Relaxed structures from a DFT study of F on N's site at the threading mixed (a+c) dislocation in GaN (P63mc)

They can include metastable forms and reference structures, such as a clean host or a free molecule. Learned potentials proposed many of the starting structures, and made any amorphous part.

The defect in the dipole's cell (FGa336N335), relaxed in r2SCAN:
672
Lattice="19.2073 -19.3712 2.4399 18.9034 19.3712 -3.2153 0 0 10.3674" pbc="T T T"
N 13.757 12.056 -2.003
N 21.736 9.208 -1.77
N 17.001 11.98 -1.79
N 23.369 11.988 -1.782
N 20.211 11.974 -1.721
N 15.542 14.823 -1.662
N 18.788 14.756 -1.591
N 21.967 14.755 -1.605
Ga 28.055 7.441 -1.539
Ga 13.708 10.145 -1.461
Ga 26.471 10.156 -1.384
N 20.663 17.532 -1.392
N 17.483 17.561 -1.378
Ga 15.317 7.279 -1.345
Ga 26.627 4.71 -1.177
Ga 24.928 7.419 -1.225
Ga 16.929 10.103 -1.219
Ga 23.325 10.152 -1.177
Ga 15.394 12.925 -1.186
Ga 24.967 12.911 -1.179
Ga 18.567 7.339 -1.126
Ga 21.773 7.382 -1.092
Ga 20.146 10.123 -1.123
Ga 18.622 12.886 -1.064
Ga 21.813 12.9 -1.061
Ga 23.509 4.648 -0.978
Ga 28.597 2.07 -0.87
Ga 20.336 4.608 -0.932
Ga 17.223 15.689 -0.906
Ga 20.413 15.667 -0.891
Ga 25.435 1.923 -0.775
Ga 19.126 1.822 -0.653
Ga 22.28 1.868 -0.684
Ga 19.115 18.445 -0.668
Ga 35.357 0.954 -0.61
Ga 32.212 1.212 -0.639
N 32.58 4.769 -0.41
N 7.098 4.648 -0.269
Ga 12.853 0.537 -0.133
Ga 34.174 3.759 -0.134
N 10.372 4.581 -0.095
Ga 9.894 0.843 0.037
N 8.88 7.409 -0.045
Ga 29.401 -3.558 0.134
Ga 3.592 0.919 0.071
Ga 6.752 0.914 0.052
N 29.558 4.803 0.215
N 10.548 10.233 0.152
N 31.293 -4.4 0.284
Ga 16.78 -3.805 0.29
Ga 5.462 3.699 0.273
Ga 8.671 3.668 0.344
N 12.137 7.324 0.259
N 13.747 4.398 0.432
N 27.992 7.471 0.401
Ga 7.227 6.478 0.462
N 13.762 10.153 0.501
Ga 11.942 3.575 0.573
N 15.35 7.266 0.624
N 26.424 10.181 0.56
N 12.209 -4.78 0.712
Ga 31.194 4.091 0.672
Ga 10.442 6.419 0.664
N 24.902 7.419 0.721
N 16.951 10.105 0.744
Ga 15.402 -6.598 0.811
N 26.594 4.698 0.763
Ga 29.617 6.606 0.848
N 18.582 7.321 0.835
N 20.142 10.127 0.833
N 23.3 10.164 0.772
N 15.436 12.949 0.773
N 24.921 12.944 0.769
Ga 31.305 -6.293 0.928
N 17.127 4.496 0.923
N 21.769 7.374 0.86
Ga 12.105 9.207 0.925
N 18.62 12.907 0.893
N 21.786 12.924 0.891
N 20.356 4.578 1.026
N 23.509 4.634 0.971
Ga 28.035 9.271 1.039
N 17.228 15.722 1.042
N 33.492 -1.69 1.078
N 28.638 2.023 1.078
Ga 13.69 6.286 1.052
N 20.385 15.703 1.061
N 7.573 -7.394 1.23
Ga 13.85 -4.067 1.169
N 25.439 1.917 1.177
Ga 15.312 9.153 1.244
Ga 13.746 12.033 1.191
Ga 12.288 -6.592 1.318
N 9.243 -4.672 1.263
N 30.284 -0.506 1.298
N 35.374 1.009 1.35
N 32.251 1.312 1.3
N 15.998 1.643 1.335
N 19.148 1.78 1.304
N 22.299 1.841 1.271
Ga 28.199 3.851 1.344
Ga 26.513 6.536 1.279
Ga 24.9 9.246 1.33
N 19.081 18.489 1.284
N 27.199 -0.73 1.405
Ga 16.97 6.387 1.418
Ga 18.542 9.185 1.435
Ga 16.989 11.959 1.431
Ga 10.708 -9.249 1.479
N 6.19 -4.612 1.505
Ga 33.194 -3.556 1.468
N 24.161 -0.903 1.537
Ga 20.203 6.444 1.544
Ga 23.379 6.484 1.496
Ga 21.742 9.219 1.462
Ga 20.202 11.965 1.507
Ga 23.373 11.986 1.452
N 11.209 -1.989 1.556
N 21.033 -0.96 1.607
Ga 15.581 3.517 1.569
Ga 25.121 3.762 1.624
Ga 18.783 14.735 1.631
Ga 21.955 14.741 1.625
Ga 15.581 14.778 1.553
N 8.077 -1.851 1.689
N 14.754 -1.367 1.685
N 17.876 -1.056 1.692
Ga 18.801 3.65 1.724
Ga 21.988 3.703 1.731
Ga 9.184 -6.51 1.772
Ga 10.845 -3.827 1.842
N 26.01 -3.643 1.825
N 4.923 -1.833 1.779
Ga 35.162 -0.869 1.804
N 12.83 0.57 1.797
N 34.151 3.846 1.8
Ga 17.475 17.527 1.847
Ga 20.643 17.51 1.835
N 22.936 -3.706 1.869
N 28.963 -3.342 1.938
Ga 32.084 -0.609 1.872
Ga 27.088 1.116 1.878
N 19.829 -3.751 1.975
N 3.616 0.942 2.025
N 6.775 0.941 2.006
N 9.907 0.884 1.988
Ga 20.778 0.914 2.032
Ga 23.929 0.969 1.968
Ga 30.368 1.493 1.954
N 23.085 -14.726 2.129
N 21.61 -6.496 2.148
N 24.799 -6.462 2.119
Ga 7.792 -3.71 2.138
Ga 28.845 -1.451 2.069
Ga 17.651 0.832 2.078
Ga 33.86 1.991 2.12
N 19.913 -14.731 2.193
N 23.272 -9.235 2.237
N 16.753 -3.887 2.225
Ga 25.789 -1.757 2.242
Ga 14.651 0.577 2.236
N 5.488 3.723 2.231
N 21.64 -11.989 2.261
N 24.841 -11.969 2.251
N 20.096 -9.26 2.336
N 26.494 -9.2 2.31
N 18.469 -6.549 2.342
N 28.036 -6.408 2.261
Ga 4.668 -3.693 2.275
Ga 22.655 -1.834 2.31
N 8.7 3.704 2.306
N 16.79 -14.677 2.375
N 18.482 -11.984 2.418
Ga 19.519 -1.886 2.397
Ga 12.879 -1.4 2.395
Ga 9.719 -1.002 2.386
N 7.251 6.498 2.423
Ga 27.6 -4.533 2.539
Ga 16.375 -2.041 2.509
Ga 3.377 -0.924 2.515
Ga 6.543 -0.929 2.464
N 11.971 3.6 2.529
N 31.07 3.758 2.48
Ga 19.633 -18.457 2.551
N 16.943 -9.27 2.597
Ga 21.431 -4.631 2.639
Ga 24.534 -4.588 2.591
N 10.476 6.435 2.631
Ga 21.492 -15.688 2.732
N 15.346 -11.95 2.73
N 15.343 -6.57 2.749
Ga 11.57 1.702 2.717
Ga 8.399 1.822 2.735
Ga 5.232 1.853 2.725
Ga 18.35 -15.689 2.84
Ga 23.227 -7.381 2.804
Ga 18.363 -4.695 2.825
Ga 2.066 1.844 2.751
Ga 32.683 4.668 2.841
N 29.557 6.537 2.785
Ga 20.073 -12.929 2.934
Ga 23.236 -12.909 2.851
Ga 21.701 -10.162 2.92
Ga 24.883 -10.125 2.901
Ga 20.082 -7.423 2.919
Ga 26.439 -7.331 2.871
N 31.433 -6.277 2.891
N 12.137 9.195 2.899
N 13.798 -9.25 2.989
N 13.729 -3.782 2.986
Ga 7.116 4.622 2.952
N 13.747 6.291 3.03
N 27.987 9.239 2.98
Ga 18.557 -10.178 3.098
Ga 28.105 -10.095 3.054
Ga 10.372 4.536 3.117
Ga 16.947 -12.904 3.162
N 12.218 -11.903 3.172
Ga 16.969 -7.454 3.21
Ga 29.753 -7.23 3.213
N 26.461 6.488 3.222
Ga 8.867 7.396 3.169
N 15.361 9.127 3.214
N 13.835 11.963 3.164
N 12.226 -6.533 3.257
Ga 15.313 -4.732 3.308
N 28.104 3.748 3.284
N 24.874 9.228 3.276
Ga 10.514 10.227 3.348
Ga 15.422 -10.157 3.426
N 10.652 -9.213 3.42
N 33.252 -3.546 3.408
N 17.002 6.361 3.383
N 23.35 6.45 3.446
N 18.564 9.175 3.395
N 21.74 9.206 3.414
N 17.031 11.959 3.396
N 23.375 11.987 3.401
N 15.541 3.516 3.515
Ga 29.705 4.742 3.465
N 20.198 6.418 3.5
Ga 12.092 7.297 3.466
N 20.224 11.968 3.463
N 15.703 14.8 3.51
Ga 13.843 -12.814 3.568
N 25.064 3.702 3.571
Ga 28.055 7.444 3.645
N 18.842 14.749 3.589
N 21.986 14.753 3.577
Ga 13.848 -7.456 3.651
N 9.124 -6.467 3.715
N 18.77 3.614 3.683
N 21.945 3.658 3.685
Ga 13.771 4.413 3.662
Ga 13.739 10.104 3.706
Ga 12.279 -10.117 3.846
N 10.748 -3.741 3.777
N 35.145 -0.827 3.753
N 32.105 -0.608 3.806
N 27.045 1.037 3.84
Ga 15.325 7.262 3.837
Ga 26.472 10.158 3.8
N 20.675 17.532 3.791
N 17.509 17.558 3.807
N 23.879 0.913 3.925
N 30.31 1.362 3.897
Ga 12.359 -4.734 3.958
Ga 31.569 -4.376 4.025
Ga 29.424 -3.39 3.978
N 28.859 -1.515 4
N 17.607 0.787 4.028
N 20.731 0.862 3.986
Ga 26.626 4.716 4.007
Ga 24.928 7.42 3.96
Ga 16.94 10.09 3.963
Ga 23.327 10.151 4.006
Ga 15.427 12.918 3.973
Ga 24.97 12.911 4.004
Ga 10.725 -7.424 4.114
N 7.725 -3.659 4.083
N 33.859 2.069 4.071
Ga 17.091 4.542 4.138
Ga 18.57 7.334 4.057
Ga 21.774 7.382 4.092
Ga 20.15 10.119 4.06
Ga 18.638 12.883 4.114
Ga 21.82 12.899 4.121
N 4.619 -3.651 4.224
N 25.768 -1.818 4.2
N 14.614 0.546 4.168
Ga 23.507 4.653 4.208
N 22.618 -1.888 4.264
Ga 33.505 -1.749 4.302
N 12.826 -1.327 4.33
N 9.661 -0.949 4.345
Ga 28.596 2.085 4.307
Ga 20.336 4.607 4.252
Ga 17.284 15.677 4.268
Ga 20.438 15.666 4.292
N 19.474 -1.943 4.352
N 6.487 -0.881 4.419
Ga 25.424 1.942 4.412
N 19.653 -18.428 4.507
Ga 7.6 -7.392 4.471
Ga 9.274 -4.696 4.507
N 24.583 -4.609 4.548
N 27.814 -4.485 4.518
N 16.375 -2.122 4.459
N 3.33 -0.881 4.468
Ga 32.217 1.233 4.543
Ga 19.126 1.822 4.531
Ga 22.278 1.871 4.5
Ga 19.127 18.446 4.513
N 21.404 -4.672 4.59
Ga 30.31 -0.52 4.585
Ga 35.36 0.959 4.577
Ga 15.979 1.716 4.558
N 21.511 -15.664 4.686
Ga 6.186 -4.627 4.741
Ga 27.267 -0.739 4.688
N 11.508 1.788 4.675
N 2.02 1.885 4.704
N 5.189 1.894 4.68
N 8.36 1.871 4.691
N 18.356 -15.655 4.789
N 23.249 -12.889 4.806
N 23.219 -7.389 4.759
N 26.477 -7.311 4.834
N 18.293 -4.753 4.768
Ga 11.158 -2.076 4.79
Ga 21.022 -0.923 4.836
Ga 24.165 -0.873 4.765
N 32.582 4.77 4.777
N 20.068 -12.911 4.883
N 21.692 -10.156 4.871
N 24.899 -10.111 4.859
N 20.041 -7.441 4.866
Ga 8.047 -1.884 4.916
Ga 14.729 -1.287 4.925
Ga 17.862 -0.996 4.915
N 7.098 4.647 4.914
N 18.524 -10.176 5.043
N 28.135 -10.094 5.019
Ga 4.898 -1.855 5.007
N 16.92 -12.878 5.104
Ga 22.963 -3.671 5.102
Ga 26.174 -3.608 5.062
Ga 12.853 0.537 5.051
Ga 34.179 3.764 5.051
N 10.372 4.578 5.089
N 8.879 7.404 5.137
N 16.901 -7.485 5.152
N 29.785 -7.243 5.191
N 15.197 -4.825 5.244
Ga 19.833 -3.713 5.211
Ga 9.894 0.842 5.22
Ga 6.751 0.914 5.235
Ga 18.111 -17.518 5.26
Ga 24.804 -6.421 5.335
Ga 3.592 0.919 5.254
N 10.548 10.215 5.326
Ga 19.966 -14.764 5.427
Ga 23.122 -14.75 5.358
N 15.367 -10.175 5.367
Ga 21.618 -6.467 5.378
N 29.558 4.795 5.404
N 12.137 7.316 5.442
N 13.775 -12.858 5.508
Ga 21.671 -11.995 5.494
Ga 24.854 -11.968 5.476
Ga 23.284 -9.215 5.467
Ga 26.497 -9.166 5.526
Ga 28.078 -6.279 5.453
Ga 16.782 -3.804 5.474
Ga 5.462 3.698 5.457
Ga 8.67 3.667 5.527
Ga 16.866 -14.724 5.616
Ga 20.125 -9.248 5.572
N 13.773 -7.491 5.59
Ga 18.494 -6.52 5.582
N 13.748 4.394 5.615
Ga 7.226 6.475 5.645
N 27.992 7.467 5.585
Ga 18.535 -12 5.657
N 13.774 10.114 5.685
N 26.425 10.18 5.744
N 12.217 -10.147 5.785
Ga 16.992 -9.28 5.838
Ga 11.941 3.573 5.756
Ga 10.441 6.414 5.848
N 15.355 7.254 5.81
N 12.211 -4.779 5.895
N 31.855 -4.563 5.895
Ga 31.194 4.082 5.852
N 24.905 7.413 5.905
N 16.953 10.097 5.929
Ga 15.412 -11.987 5.972
Ga 15.403 -6.597 5.994
N 26.601 4.684 5.95
Ga 29.617 6.6 6.032
N 18.585 7.317 6.02
N 21.774 7.369 6.045
N 20.145 10.124 6.017
N 23.302 10.161 5.956
N 15.435 12.935 5.953
N 24.922 12.944 5.953
N 10.659 -7.445 6.052
Ga 31.461 -6.364 6.133
N 17.131 4.492 6.108
Ga 12.103 9.192 6.108
N 18.623 12.905 6.075
N 21.788 12.923 6.074
Ga 13.856 -9.281 6.233
N 20.361 4.575 6.211
N 23.519 4.623 6.158
Ga 13.691 6.28 6.236
Ga 28.035 9.268 6.223
N 17.246 15.717 6.234
N 20.392 15.703 6.247
N 33.543 -1.717 6.259
N 28.654 1.992 6.263
Ga 12.286 -11.943 6.415
N 7.575 -7.393 6.413
N 9.246 -4.671 6.446
Ga 13.851 -4.066 6.353
N 25.466 1.885 6.37
Ga 15.323 9.132 6.433
Ga 13.797 11.942 6.403
Ga 12.29 -6.591 6.502
N 30.314 -0.613 6.505
N 35.378 1.005 6.536
N 32.248 1.275 6.485
N 16 1.641 6.519
N 19.153 1.777 6.489
N 22.31 1.834 6.456
Ga 28.203 3.826 6.531
Ga 26.516 6.527 6.463
Ga 24.901 9.243 6.514
N 19.084 18.488 6.468
Ga 33.322 -3.631 6.605
N 27.295 -0.825 6.644
Ga 16.974 6.381 6.604
Ga 18.546 9.18 6.619
Ga 21.745 9.216 6.645
Ga 16.998 11.951 6.611
Ga 23.375 11.984 6.636
Ga 10.709 -9.248 6.663
N 6.197 -4.612 6.688
N 11.211 -1.988 6.74
N 24.191 -0.919 6.72
Ga 20.206 6.441 6.728
Ga 23.384 6.477 6.68
Ga 20.205 11.962 6.69
Ga 15.63 14.763 6.741
N 21.047 -0.964 6.792
Ga 15.582 3.515 6.753
Ga 25.133 3.742 6.811
Ga 18.797 14.73 6.818
Ga 21.959 14.739 6.81
N 8.079 -1.851 6.872
N 14.757 -1.367 6.87
N 17.882 -1.057 6.876
Ga 18.805 3.647 6.909
Ga 21.993 3.697 6.916
Ga 9.186 -6.509 6.955
Ga 10.847 -3.826 7.026
N 26.158 -3.675 7.044
N 4.929 -1.833 6.962
Ga 35.178 -0.881 6.98
Ga 32.124 -0.659 7.046
N 12.832 0.57 6.98
N 34.148 3.835 6.985
Ga 17.48 17.529 7.032
Ga 20.645 17.51 7.019
N 22.979 -3.707 7.056
F 29.069 -3.487 7.087
Ga 27.124 1.066 7.068
Ga 30.382 1.472 7.141
N 18.067 -17.468 7.214
N 19.846 -3.752 7.16
N 3.619 0.943 7.209
N 6.777 0.942 7.189
N 9.908 0.885 7.171
Ga 20.785 0.911 7.217
Ga 23.942 0.957 7.154
N 23.086 -14.725 7.313
N 21.618 -6.495 7.33
N 24.812 -6.465 7.295
Ga 7.796 -3.71 7.322
Ga 28.942 -1.555 7.345
Ga 17.654 0.83 7.262
Ga 33.856 1.978 7.302
N 19.915 -14.73 7.376
N 21.641 -11.987 7.445
N 24.843 -11.966 7.434
N 23.276 -9.231 7.421
N 28.08 -6.378 7.445
N 16.76 -3.887 7.409
Ga 25.811 -1.784 7.43
Ga 14.653 0.577 7.42
N 5.488 3.722 7.415
N 20.098 -9.258 7.519
N 26.505 -9.197 7.489
N 18.473 -6.548 7.525
Ga 4.678 -3.693 7.458
Ga 22.672 -1.836 7.496
N 8.701 3.703 7.49
N 16.794 -14.673 7.559
N 18.484 -11.982 7.601
Ga 19.527 -1.887 7.581
Ga 12.881 -1.4 7.578
Ga 9.721 -1.002 7.57
Ga 6.547 -0.929 7.647
N 7.248 6.494 7.606
Ga 19.633 -18.457 7.734
Ga 16.379 -2.042 7.693
Ga 3.383 -0.923 7.698
N 11.972 3.601 7.713
N 31.071 3.738 7.663
N 16.945 -9.269 7.78
Ga 21.455 -4.63 7.821
Ga 24.59 -4.59 7.757
N 10.477 6.436 7.815
Ga 21.493 -15.687 7.916
N 15.347 -11.949 7.914
N 15.345 -6.57 7.932
Ga 27.691 -4.561 7.9
Ga 11.571 1.703 7.902
Ga 2.067 1.844 7.935
Ga 8.4 1.822 7.919
Ga 5.233 1.853 7.909
Ga 18.352 -15.687 8.024
Ga 23.237 -12.907 8.034
Ga 23.235 -7.377 7.987
Ga 26.447 -7.329 8.028
Ga 18.373 -4.693 8.008
Ga 32.681 4.661 8.023
N 29.557 6.53 7.969
Ga 20.074 -12.927 8.118
Ga 21.704 -10.16 8.103
Ga 24.886 -10.122 8.081
Ga 20.087 -7.42 8.102
N 31.446 -6.424 8.104
Ga 7.115 4.619 8.136
N 12.132 9.202 8.081
Ga 28.103 -10.107 8.235
N 13.798 -9.25 8.173
N 13.731 -3.782 8.17
N 13.746 6.296 8.214
N 27.986 9.236 8.163
Ga 16.949 -12.901 8.346
Ga 18.559 -10.175 8.282
Ga 10.373 4.536 8.301
N 12.216 -11.905 8.356
Ga 16.971 -7.453 8.394
Ga 29.718 -7.283 8.399
N 12.227 -6.533 8.441
N 26.461 6.483 8.406
Ga 8.863 7.388 8.354
N 15.337 9.159 8.402
Ga 15.317 -4.732 8.49
N 28.104 3.732 8.471
N 24.873 9.226 8.459
Ga 10.503 10.203 8.547
Ga 15.423 -10.156 8.61
N 10.652 -9.214 8.604
N 33.32 -3.564 8.574
Ga 29.704 4.734 8.646
N 16.995 6.372 8.568
N 23.35 6.447 8.629
N 18.555 9.184 8.579
N 15.541 3.518 8.699
N 20.195 6.42 8.684
Ga 12.093 7.301 8.652
Ga 13.843 -12.814 8.753
Ga 13.849 -7.456 8.835
N 25.069 3.687 8.755
Ga 13.772 4.417 8.846
N 9.124 -6.467 8.898
Ga 31.836 -4.7 8.869
N 35.144 -0.838 8.937
N 18.768 3.617 8.867
N 21.945 3.655 8.868
Ga 12.279 -10.118 9.03
N 10.749 -3.741 8.96
N 32.111 -0.634 8.983
N 27.067 0.992 9.018
Ga 12.361 -4.734 9.142
N 23.882 0.902 9.108
N 30.293 1.313 9.064
N 17.607 0.787 9.211
N 20.732 0.86 9.169
Ga 10.725 -7.425 9.297
N 7.726 -3.659 9.267
N 28.941 -1.778 9.283
N 33.85 2.059 9.252
Ga 17.088 4.548 9.321
N 4.621 -3.652 9.409
N 22.621 -1.893 9.448
N 25.77 -1.845 9.376
N 14.615 0.547 9.352
N 19.474 -1.945 9.534
Ga 33.51 -1.763 9.488
N 12.826 -1.327 9.513
N 9.661 -0.949 9.529
N 16.375 -2.122 9.642
N 6.488 -0.881 9.603
N 19.657 -18.427 9.69
Ga 7.6 -7.393 9.655
Ga 9.275 -4.697 9.691
N 24.573 -4.632 9.709
N 3.331 -0.881 9.652
Ga 15.979 1.716 9.742
N 21.401 -4.676 9.77
N 27.842 -4.557 9.82
Ga 30.313 -0.56 9.751
N 21.511 -15.665 9.869
N 23.207 -7.396 9.942
Ga 6.188 -4.627 9.926
Ga 27.297 -0.792 9.852
N 11.508 1.788 9.859
N 2.019 1.885 9.888
N 5.189 1.894 9.864
N 8.361 1.872 9.875
N 18.355 -15.657 9.973
N 23.245 -12.893 9.989
N 24.888 -10.123 10.039
N 20.037 -7.444 10.049
N 26.437 -7.348 9.995
N 18.291 -4.755 9.951
Ga 11.158 -2.076 9.974
Ga 21.023 -0.925 10.02
Ga 24.169 -0.879 9.955
N 20.066 -12.913 10.067
N 21.687 -10.16 10.054
Ga 8.047 -1.884 10.1
Ga 14.729 -1.287 10.108
Ga 17.862 -0.996 10.099
N 18.521 -10.178 10.227
N 28.124 -10.105 10.203
Ga 4.899 -1.855 10.192
N 16.917 -12.882 10.288
N 16.899 -7.486 10.336
Ga 22.957 -3.679 10.284
Ga 26.119 -3.613 10.263
Ga 18.112 -17.52 10.443
N 29.731 -7.285 10.366
N 15.195 -4.826 10.427
Ga 19.831 -3.715 10.393
Ga 23.12 -14.753 10.542
Ga 24.786 -6.433 10.525
Ga 19.964 -14.766 10.611
N 15.365 -10.177 10.551
Ga 21.611 -6.469 10.563
N 13.773 -12.863 10.692
Ga 21.669 -11.998 10.678
Ga 24.849 -11.977 10.66
Ga 23.277 -9.221 10.65
Ga 26.478 -9.192 10.714
Ga 28.016 -6.409 10.679
Ga 16.863 -14.729 10.799
Ga 18.532 -12.002 10.841
Ga 20.121 -9.25 10.756
N 13.772 -7.493 10.774
Ga 18.491 -6.52 10.766
N 12.216 -10.149 10.969
Ga 16.99 -9.281 11.022
Ga 15.409 -11.99 11.156
N 10.658 -7.446 11.236
Ga 13.854 -9.282 11.417
Ga 12.285 -11.946 11.598
N 18.065 -17.471 12.397
